First-principles data

HSE06 gives a H–vacancy defect pair (H_i–v_N) in β-Si3N4 (charge +1, spin 1/2, on the N site with 3 Si at a mean 1.73 Å, about Cs symmetry, nucleus: N with 3 Si at 1.71 to 1.75 Å, 1.71 Å from the atom with the most spin, mean of 2 alike) (remark: this charge is never the stable one) a smallest-magnitude principal value of the ¹⁴N hyperfine tensor of 9.31 MHz, a nitrogen-14 hyperfine interaction tensor eigenvalue with the middle absolute value of 9.44 MHz, a largest-magnitude principal value of the ¹⁴N hyperfine tensor of 15.6 MHz and a core spin-polarisation contribution to the ¹⁴N Fermi contact term of -1.74 MHz.
r2SCAN+rVV10 predicts that bis(ethylcyclopentadienyl)ruthenium adsorbed on a full inhibitor layer of acetic acid (bound by AcOH + OH* → C2H3O2* + H2O; 5.6 per nm²), less one molecule per cell, on Cu2O(100) with 5.6 bridging OH per nm² (a model of copper's native oxide) (1.43 nm² cell) (remark: not checked against measurements) has a non-dissociative adsorption energy (negative if bound) of -0.74 eV.
r2SCAN on r2SCAN+rVV10 geometries predicts that a C atom (in a molecule with no bond to the surface; bonded to 3 H and N; one of 2 alike) of intact adsorbed SiMe3(NMe2) on am-SiO2 with a surface OH concentration of 4.1 per nm² (coverage 0.69 per nm²) (remark: one small patch, and a learned potential made the glass; the surface is metastable, as it has a lower form) has a Bader charge on C in the ground state of 0.37 e, a Bader charge of C with the core hole (hole charge included) of -0.78 e and a Bader electrons gained by the adsorbate upon core-hole creation (overestimates the charge transfer) of 0.06.
ωB97M-V//ωB97X-D3(BJ) predicts that gaseous Hf(EtCp) (name: (ethylcyclopentadienyl)hafnium) (remark: a ground state's spin is unsure; spin-contaminated) has an energy of the relaxed cation relative to the cation at the neutral geometry of -0.04 eV.